DFT results

Task: estimate the r2SCAN result for CdPdCe (space group P-62m).
Answer: PDOS(EF) of cerium 5d orbitals per eV per atom of Ce 1.13, PDOS(EF) of cerium 4f orbitals per eV per atom of Ce 0.72, PDOS(EF) of palladium 4d orbitals per eV per atom of Pd 0.11 and PDOS(EF) of cadmium 4d orbitals per eV per atom of Cd 0.009

Task: estimate the r2SCAN result for RhZn5 (space group P-62m).
Answer: interband contribution to ε2 at 0.5 eV 50, interband contribution to ε2 at 0.75 eV 49, interband contribution to ε2 at 1 eV 36, interband contribution to ε2 at 1.25 eV 19, interband contribution to ε2 at 1.5 eV 17 and interband contribution to ε2 at 2 eV 12

Task: estimate the r²SCAN shifted to the HSE06 gap result for praseodymium cuprate (space group Cmce) (remark: 4f levels left out).
Answer: direct absorption edge (α = 1 μm⁻¹) 3.52 eV, computed absorption edge offset above Eg 0.18 eV, direct absorption edge (α = 10 μm⁻¹) 3.63 eV, direct-transition absorption coefficient α(589 nm) 0.00 per μm and ideal solar cell efficiency η (thickness L = 0.5 μm, direct absorption) 1.1 %

Task: estimate the r²SCAN+U result for IrMnCuO6 (space group C2/c).
Answer: elastic stiffness constant C46 28.7 GPa

Task: estimate the r²SCAN+U result for Li2SrPuBr8 (space group P-1).
Answer: magnitude of ms(Pu) with SOC 3.83 Bohr magnetons and spin contribution to the total magnetic moment with SOC 3.86 μB per formula unit

Task: estimate the r2SCAN result for Mg2NiPd (space group Fm-3m).
Answer: interband contribution to ε2 at 3 eV 8.6 and interband contribution to ε2 at 5 eV 3.6

Q: What does r2SCAN give for TaTi2Sb (space group Ama2)?
A: The magnetization is 0.27 T and the spin polarization at EF is -33 %.

Q: What does HSE06 give for Cs2CuAuI6 (space group I4/mmm)?
A: The computed minimum direct band gap is 1.08 eV, the computed band gap with SOC is 1.01 eV and the computed minimum direct band gap with spin-orbit coupling is 1.05 eV.

Task: estimate the r2SCAN result for CuAsO4 (space group I41md).
Answer: maximum sphere-projected spin moment 0.96 Bohr magnetons and ΔE (lowest non-altermagnetic order minus lowest altermagnetic order) -7.0 meV per magnetic atom

Task: estimate the r2SCAN result for Cr4GeC2S (space group P-6m2).
Answer: mean Cr Bader volume 9.0 Å3, mean Ge Bader volume 19.8 Å3, mean C Bader volume 10.9 Å3 and mean S Bader volume 17.0 Å3

Task: estimate the r²SCAN+rVV10 result for HgSr2Li3Sb4 (space group P-4m2).
Answer: N(EF) 0.077 per eV per atom

Task: estimate the r2SCAN result for Fe7Hf4Si6 (space group Im-3m).
Answer: magnetization 0.28 T and spin polarization at EF -56 %

Task: estimate the r2SCAN result for Ga3Au2Pd (space group Pmc21).
Answer: ΔEf -0.34 eV atom⁻¹

Task: estimate the r2SCAN result for SnSc3 (space group P63/mmc).
Answer: magnitude of ms(Sc) with SOC 0.58 Bohr magnetons and spin contribution to the total magnetic moment with SOC 2.41 μB per formula unit

Task: estimate the HSE06 result for K2NaYBr6 (space group P21/c).
Answer: computed minimum direct band gap 5.77 eV, computed band gap with SOC 5.59 eV and computed minimum direct band gap with spin-orbit coupling 5.60 eV

Task: estimate the r2SCAN result for CrU3Sb5 (space group P63/mcm).
Answer: PDOS(EF) of uranium 6d orbitals per eV per atom of U 0.24, PDOS(EF) of uranium 5f orbitals per eV per atom of U 1.17, PDOS(EF) of chromium 3d orbitals per eV per atom of Cr 0.44, PDOS(EF) of antimony 5s orbitals per eV per atom of Sb 0.020 and PDOS(EF) of antimony 5p orbitals per eV per atom of Sb 0.28

Q: What does r2SCAN give for WZn2AgO6 (space group P21/c)?
A: The net magnetic moment μ is 0.00 μ_B/atom.

Task: estimate the r²SCAN+rVV10 result for EuCaK2Sb2 (space group P-4m2).
Answer: V/N 39.8 Å3/atom

Q: What does r2SCAN give for Am2ThO6 (space group P-3m1)?
A: The mean Th Bader volume is 16.8 Å3, the mean Am Bader volume is 15.3 Å3 and the mean O Bader volume is 12.5 Å3.

Task: estimate the r2SCAN result for AlZn2AgSr (space group Imm2).
Answer: hyperbolic bandwidth 0.00 eV and average interband dielectric loss factor ε″ over the 800–2500 nm band 31

Q: What does r²SCAN+rVV10 give for Y4SbTeSe2 (space group P2/m)?
A: The reflectance dip wavelength is 500 nm and the reflectance at the dip minimum is 23 %.

Q: What does r²SCAN+rVV10 give for Ag4GaTe5 (space group I4/m)?
A: The mean Ag Bader volume is 19.5 Å3, the mean Ga Bader volume is 15.5 Å3 and the mean Te Bader volume is 29.9 Å3.

Task: estimate the r2SCAN result for GaHg2CuS4 (space group I-4).
Answer: Ga 4p electron count per atom (filled states) 1.7, S 3p electron count per atom (filled states) 4.9 and mean energy of the filled sulfur 3p states measured from the valence band edge -3.60 eV

Task: estimate the r2SCAN result for ZnCuPd2 (space group Fm-3m).
Answer: Pd 4d electron count per atom (filled states) 9.5, normalized first moment of the occupied Pd 4d projected density of states about EF -3.08 eV, Cu 3d electron count per atom (filled states) 9.8, normalized first moment of the occupied Cu 3d projected density of states about EF -2.34 eV, Zn 3d electron count per atom (filled states) 10 and normalized first moment of the occupied Zn 3d projected density of states about EF -7.27 eV

Task: estimate the r²SCAN+rVV10 result for VPbCsSe4 (space group P21/m).
Answer: average net Bader charge per Cs atom 0.81 e, average net Bader charge per Pb atom 1.04 e, average net Bader charge per V atom 1.43 e and average net Bader charge per Se atom -0.82 e

Q: What does r2SCAN give for Au2CuTi2 (space group C2/m)?
A: The mean Ti Bader volume is 10.9 Å3, the mean Cu Bader volume is 14.1 Å3 and the mean Au Bader volume is 21.7 Å3.

Q: What does r2SCAN give for the 197Au Mössbauer parameters of AuCu4Sc (space group F-43m)?
A: The ΔEQ(Au) is 0.00 mm/s.

Q: What does r²SCAN+rVV10 give for TcHgO4Cl (space group C2/m)?
A: The Cl NQCC (absolute value) is 47.1 MHz and the highest nuclear quadrupole resonance frequency of chlorine is 23.7 MHz.

Q: What does r²SCAN+rVV10 shifted to the HSE06 gap give for Sn(BF4)2 (space group C2/m)?
A: The refractive index n for 589 nm light polarised at 47° to the c axis is 1.56, the refractive index at 589 nm for light polarized along b is 1.57 and the principal refractive index at 589 nm (24° from a) is 1.59.

Q: What does r2SCAN give for MoLu2Ba3O9 (space group P-3m1)?
A: The average net Bader charge per Ba atom is 1.59 e, the average net Bader charge per Lu atom is 2.15 e, the average net Bader charge per Mo atom is 2.87 e and the average net Bader charge per O atom is -1.33 e.

Q: What does r2SCAN give for Ga2Ir2CoMn2V (space group P-4m2)?
A: The volume-normalised absorption cross-section of a small spherical particle in water over 400–700 nm is 9.7 μm²/μm³ and the volume-normalised absorption cross-section of a small spherical particle in water over 700–1350 nm is 5.5 μm²/μm³.

Q: What does r2SCAN give for Zn6LaSr2 (space group P6/mmm)?
A: The hyperbolic bandwidth is 0.00 eV and the average interband dielectric loss factor ε″ over the 800–2500 nm band is 33.